DFT results

According to PBE+D3, Si substituting for P (next to 2 Al and 2 Ga) in Ga3Al5P8 (P3m1) (1 in 16) (remark: doubtful: it includes the strain energy of another functional's geometry) has an energy of substitution of 2.23 eV.

According to MACE-MPA-0 (machine-learned potential), N-site O (site 4 of 4) in α-Si3N4 (1 out of 16) has an energy of substitution of -1.90 eV.

At the optB88-vdW level, Al-site Hg (next to 8 Al and 4 Ga) in GaAl3 (#65) (1 out of 24) (remark: doubtful: it includes the strain energy of another functional's geometry) shows an energy of substitution of -0.02 eV.

At the PBE level, Hg substituting for Al (next to 3 Al and 3 Mg) in BaMg2Al2 (Cm) (1 in 12) shows an energy of substitution of -0.42 eV.

According to PBE, O-site Cl (next to 2 Ta and 1 W) in WTaO4 (#113) (1 out of 16) has an energy of substitution of 3.45 eV.

According to WC, Sb substituting for Sn (next to 5 S and 1 Se) in Sn2S3Se (Ima2) (1 in 8) (remark: doubtful: it includes the strain energy of another functional's geometry) has an energy of substitution of 0.90 eV.

According to PBE, S-site Te (8-fold site) in RbCu4S3 (#123) (1 out of 12) (remark: doubtful: it includes the strain energy of another functional's geometry) has an energy of substitution of 0.82 eV.

According to PBE, Hg-site Ag in HgZnC2O6 (#148) (1 out of 4) has an energy of substitution of 0.70 eV.

At the SevenNet-0 (machine-learned potential) level, O-site F in sinoite (Si2N2O) (1 out of 6) shows an energy of substitution of 1.70 eV.

According to PW91, F substituting for O (next to 2 Nb and 1 Ru) in RuNbO4 (Cmmm) (1 in 16) (remark: doubtful: it includes the strain energy of another functional's geometry) has an energy of substitution of -0.54 eV.

According to r²SCAN, Hf-site Zr (next to 6 N) in Hf2NbCN2 (#156) (1 out of 8) has an energy of substitution of 0.08 eV.

At the PW91 level, Ag-site Pd in L12-ordered AgAu3 (1 out of 8) (remark: doubtful: it includes the strain energy of another functional's geometry) shows an energy of substitution of -0.12 eV.

At the PBEsol level, Co-site Fe (site 1 of 2) in LiCo2 (#194) (1 out of 24) shows an energy of substitution of 0.03 eV.

According to MACE-MPA-0 (machine-learned potential), Ce substituting for La in LaB4C2 (Amm2) (1 in 4) has an energy of substitution of 0.44 eV.

At the PBEsol level, Ge-site Al (site 1 of 12) in Ge6Si (#1) (1 out of 24) (remark: doubtful) shows an energy of substitution of 0.44 eV.

At the PBEsol level, Sn-site Al (next to 2 C and 2 Ge) in SnSi2CGe2 (#1) (1 out of 6) shows an energy of substitution of -0.93 eV.

According to r²SCAN, W-site Ta in WMoO6 (#6) (1 out of 4) (remark: doubtful: it includes the strain energy of another functional's geometry) has an energy of substitution of -0.25 eV.

At the r²SCAN level, Lu substituting for La in RbLaS2 (R-3m) (1 in 7) shows an energy of substitution of 0.51 eV.

At the PBE level, Ga-site B (site 1 of 2) in GaAl2N3 (#146) (1 out of 8) shows an energy of substitution of 0.19 eV.

According to r²SCAN, Nb-site Ta (site 2 of 2) in Nb2WMoS8 (#25) (1 out of 4) (remark: doubtful: it includes the strain energy of another functional's geometry) has an energy of substitution of -0.03 eV.

At the optB88-vdW level, Sn-site Bi (site 2 of 2) in Si2GeSn (#156) (1 out of 8) shows an energy of substitution of 0.94 eV.

At the PBE+D3(BJ) level, Mo-site In (site 1 of 3) in NbMo3S8 (#25) (1 out of 6) shows an energy of substitution of 5.20 eV.

According to PET-MAD-S 1.6 (machine-learned potential), Sn-site Zn in Ag6InSn (#123) (1 out of 4) has an energy of substitution of -0.10 eV.

According to PET-OMat-S (machine-learned potential), Cd-site Sb in CsCdBr3 (#194) (1 out of 6) has an energy of substitution of 1.75 eV.